Task: estimate the SCAN result for Sr₂Ir₂AlSi (strontium iridium aluminum silicide) (P4mm) (-4.5% (001) biaxial strain, out-of-plane dimension fixed).
Answer: mean density of states in a window of roughly ±0.2 eV centred on E_F 0.572 states/eV per atom, strain energy 71.11 meV atom⁻¹ and mean in-plane normal stress in the tension-positive convention -11.50 GPa

Q: What does r2SCAN give for CuIn₄Sb (copper indium antimonide) (C2/m)?
A: The mean density of states in a window of roughly ±0.2 eV centred on E_F is 0.402 states/eV per atom.

Task: estimate the HISS+SOC result for Ru₄Al₃Si (ruthenium aluminum silicide) (Pmmm) (remark: doubtful: the k-mesh, or the interpolation on it, may be too coarse).
Answer: mean density of states in a window of roughly ±0.2 eV centred on E_F 0.397 states/eV per atom

Q: What does MN15-L give for ZrNbN2 (Pmmn)?
A: The mean density of states in a window of roughly ±0.2 eV centred on E_F is 0.392 states/eV per atom.

Q: What does PBEsol give for Cu3SeF2 (Immm)?
A: The mean density of states in a window of roughly ±0.2 eV centred on E_F is 0.248 states/eV per atom.

Q: What does r2SCAN+D3(BJ)+SOC give for InGa₃AsSb₃ (R3m) ((0001)-plane biaxial strain: -1.5%)?
A: The mean density of states in a window of roughly ±0.2 eV centred on E_F is 0.028 states/eV per atom.

Task: estimate the r2SCAN+rVV10 result for Sn₂S₂SeTe (P3m1) (under uniaxial strain of +1% in the [1-100] direction).
Answer: mean density of states in a window of roughly ±0.2 eV centred on E_F 0.181 states/eV per atom

Task: estimate the MGGAC result for WOF₃ (Cmcm) ((100)-plane biaxial strain: +1.6%).
Answer: mean density of states in a window of roughly ±0.2 eV centred on E_F 0.705 states/eV per atom

Task: estimate the HSE06 result for LaIrSi₃ (lanthanum iridium silicide) (I4mm).
Answer: mean density of states in a window of roughly ±0.2 eV centred on E_F 0.250 states/eV per atom

Q: What does LDA give for intermetallic SrNiAuZn (R3m) (in the unit cell of SrNiCuZn)?
A: The mean density of states in a window of roughly ±0.2 eV centred on E_F is 0.383 states/eV per atom and the mean Fermi velocity ⟨v_F⟩ is 5.605 10⁵ m/s.

Task: estimate the HSE06 result for intermetallic ScRhCu₂ (P4/mmm).
Answer: mean density of states in a window of roughly ±0.2 eV centred on E_F 0.160 states/eV per atom, mean Fermi velocity ⟨v_F⟩ 5.949 10⁵ m/s, Voigt–Reuss–Hill shear modulus 58.67 GPa, modulus of elasticity (Hill average) 154.2 GPa, elastic tensor component C11 210.4 GPa and elastic tensor component C12 108.6 GPa

Task: estimate the PBEsol result for BaZnAg3 (I4mm).
Answer: mean density of states in a window of roughly ±0.2 eV centred on E_F 0.404 states/eV per atom, Voigt–Reuss–Hill shear modulus 12.47 GPa, modulus of elasticity (Hill average) 34.88 GPa, elastic tensor component C11 78.54 GPa, elastic tensor component C12 34.17 GPa and elastic tensor component C13 55.78 GPa

Task: estimate the MS-PBEl result for intermetallic SrCa₂Ga₄ (Immm).
Answer: mean density of states in a window of roughly ±0.2 eV centred on E_F 0.541 states/eV per atom

Q: What does r2SCAN give for Sr2Ir2GaGe (P4mm)?
A: The mean density of states in a window of roughly ±0.2 eV centred on E_F is 0.483 states/eV per atom, the ħω_p (directional average) is 3.101 eV, the ω_p (basal plane) is 3.080 eV, the intraband plasma frequency ω_p (E ∥ c) is 3.144 eV, the direction-averaged resistivity scaling figure of merit (ρ_0λ) is 22.17 10⁻¹⁶ Ω m² and the (ρλ)_ab is 22.18 10⁻¹⁶ Ω m².

Q: What does r2SCAN give for inverse Heusler Fe₂NiGa (in the unit cell of Fe₂NiSi)?
A: The mean density of states in a window of roughly ±0.2 eV centred on E_F is 0.384 states/eV per atom, the mean Fermi velocity ⟨v_F⟩ is 5.103 10⁵ m/s, the near-E_F spin polarization is -3.90 % and the highest spin moment of any atom is 2.830 μB.

Task: estimate the HSE06 result for δ-HfN (under uniaxial strain of +1.6% in the [111] direction).
Answer: mean density of states in a window of roughly ±0.2 eV centred on E_F 0.261 states/eV per atom, mean Fermi velocity ⟨v_F⟩ 12.28 10⁵ m/s, strain energy 2.415 meV atom⁻¹ and uniaxial normal stress (compression negative) 4.628 GPa